Computed values

OH-terminated amorphous HfO2 (6.7 OH nm⁻²), Cl atom (bonded to Al, and to Hf of the surface) of intact adsorbed AlCl3, adsorbate coverage of 0.84 per nm²; HSE06 ΔSCF on r²SCAN+rVV10 geometries (remark: not checked against measurements; one small patch, and a learned potential made the glass; a bond of the surface opens); Cl 2p3/2 core-electron binding energy shift (ΔCEBE) relative to Cl bound to Al in an isolated AlCl3 molecule -2.66 eV
α-cristobalite SiO2(101) with 4.9 F per nm², Cl atom (bonded to Hf; one of 4 alike) of intact adsorbed HfCl4, coverage 0.61 per nm²; r²SCAN ΔSCF on r²SCAN+rVV10 geometries (remark: not checked against measurements); Cl 2p3/2 core-electron binding energy shift (ΔCEBE) relative to Cl bound to Hf in an isolated HfCl4 molecule -0.81 eV; initial-state Cl 2p3/2 chemical shift referenced to Hf-bonded Cl in the free HfCl4 molecule -0.28 eV; Cl 2p3/2 BE shift due to final-state effects, referenced to Cl bound to Hf in HfCl4 vapor -0.53 eV
pristine NiSi(010) in the Pnma setting with b as the smallest lattice parameter, Cl atom (in Cl4Mo; bonded to Mo, and to 2 Ni of the surface) of reacted MoCl5 (split into Cl4Mo (on Ni and Si) and Cl (on Si)), adsorbate coverage of 0.89 per nm²; RPBE ΔSCF on r²SCAN+rVV10 geometries (remark: not checked against measurements; the thin slab distorts; the surface is metastable, as it has a lower form; other products may be lower); Cl 2p3/2 binding energy shift relative to Cl bonded to H in gas-phase HCl (work function of the adsorbate-free surface added) -4.39 eV
clean RuAl(110), Cl atom (bonded to W, and to Ru of the surface; one of 2 alike) of intact adsorbed WCl6, adsorbate coverage of 1.00 per nm²; r²SCAN ΔSCF on r²SCAN+rVV10 geometries (remark: not checked against measurements; at best metastable, as a reacted form is lower); Cl 2p3/2 binding energy shift relative to Cl bonded to W in gas-phase WCl6 (work function of the adsorbate-free surface added) -2.18 eV; Cl 2p3/2 XPS shift due to initial-state effects, relative to W-bound Cl in WCl6 vapor, after adding the work function of the surface without adsorbate 0.03 eV; final-state relaxation contribution to the Cl 2p3/2 chemical shift from chlorine bonded to tungsten in the free WCl6 molecule, vacuum-referenced by adding the adsorbate-free surface's work function -2.21 eV
(0001) face of beta-Si3N4 bearing 6.0 NH2 and 6.0 NH species per square nanometre, Cl atom (in Cl2Si; bonded to Si; one of 2 alike) of reacted SiCl2 (turned into Cl2H2NSi (with NH2 from the slab, on Si)), adsorbate coverage of 0.67 per nm²; r²SCAN ΔSCF on r²SCAN+rVV10 geometries (remark: not checked against measurements; other products may be lower); Cl 2p3/2 core-electron binding energy shift (ΔCEBE) relative to Cl bound to Si in an isolated SiCl2 molecule -2.65 eV; initial-state Cl 2p3/2 chemical shift referenced to Si-bonded Cl in the free SiCl2 molecule -1.48 eV; Cl 2p3/2 BE shift due to final-state effects, referenced to Cl bound to Si in SiCl2 vapor -1.17 eV
bare Mo(110), Cl atom (bonded to 3 Mo of the surface) of the adsorbed product of the step TiCl4 → TiCl3* + Cl*, coverage 0.89 per nm²; RPBE ΔSCF on r²SCAN+rVV10 geometries (remark: not checked against measurements; the product may have lower forms); Cl 2p3/2 binding energy shift relative to Cl bonded to Ti in gas-phase TiCl4 (work function of the adsorbate-free surface added) -2.06 eV
clean Ir(111), Cl atom (bonded to 3 Ir of the surface) of reacted WOCl4 (split into Cl3OW (on Ir) and Cl (on Ir)), adsorbate coverage of 0.98 per nm²; PBEsol ΔSCF on r²SCAN+rVV10 geometries (remark: not checked against measurements; other products may be lower); Cl 2p3/2 binding energy shift relative to Cl bonded to W in gas-phase WOCl4 (work function of the adsorbate-free surface added) -1.52 eV
bare Ru(0001), Cl atom (in Cl3Ti; bonded to Ti, and to 2 Ru of the surface) of the adsorbed product of the step TiCl4 → TiCl3* + Cl*, coverage 0.99 per nm²; RPBE ΔSCF on r²SCAN+rVV10 geometries (remark: not checked against measurements; the product may have lower forms); Cl 2p3/2 binding energy shift relative to Cl bonded to Ti in gas-phase TiCl4 (work function of the adsorbate-free surface added) -1.90 eV
bare Si(111), with adatoms and rest atoms (2×2), Cl atom (in Cl3Hf; bonded to Hf; one of 3 alike) of reacted HfCl4 (split into Cl3Hf (on Si) and Cl (on Si)), coverage 0.65 per nm²; PBEsol ΔSCF on r²SCAN+rVV10 geometries (remark: not checked against measurements; the real surface's full reconstruction is left out; other products may be lower); Cl 2p3/2 core-electron binding energy shift (ΔCEBE) relative to Cl bound to Hf in an isolated HfCl4 molecule -2.72 eV
clean α-Al2O3(0001) surface, Cl atom (in Cl3Hf; bonded to Hf) of the adsorbed product of the step HfCl4 → HfCl3* + Cl*, adsorbate coverage of 0.73 per nm²; r²SCAN ΔSCF on r²SCAN+rVV10 geometries (remark: not checked against measurements; the product may have lower forms); Cl 2p3/2 core-electron binding energy shift (ΔCEBE) relative to Cl bound to Hf in an isolated HfCl4 molecule -2.70 eV; initial-state Cl 2p3/2 chemical shift referenced to Hf-bonded Cl in the free HfCl4 molecule -1.74 eV; Cl 2p3/2 BE shift due to final-state effects, referenced to Cl bound to Hf in HfCl4 vapor -0.96 eV
pristine am-InGaZnO4 surface, Cl atom (in a molecule with no bond to the surface; bonded to 2 F) of intact adsorbed ClF3, adsorbate coverage of 0.86 per nm²; r²SCAN ΔSCF on r²SCAN+rVV10 geometries (remark: not checked against measurements; one small patch, and a learned potential made the glass; partly dissociated, with a bond stretched by over 18%; at best metastable, as a reacted form is lower; less sure, as electrons probably drifted into a level that the hole pulls down; a charge-transfer final state, so the main line may lie higher); ΔBE(Cl 2p3/2) vs. gas-phase ClF3 (reference Cl bonded to 3 F) -3.33 eV; Cl 2p3/2 BE shift due to final-state effects, referenced to Cl with 3 bonded F neighbors in ClF3 vapor -2.87 eV
ZrO2(-111) (monoclinic, clean surface), Cl atom (in Cl4Si2; bonded to Si; Cl-Si 2.03 Å; one of 2 alike) of reacted Si2Cl6 (split into Cl4Si2 (on O and Zr) and 2 × Cl (on Zr)), adsorbate coverage of 0.75 per nm²; PBEsol ΔSCF on r²SCAN+rVV10 geometries (remark: not checked against measurements; other products may be lower); Cl 2p3/2 core-electron binding energy shift (ΔCEBE) relative to Cl bound to Si in an isolated Si2Cl6 molecule -1.04 eV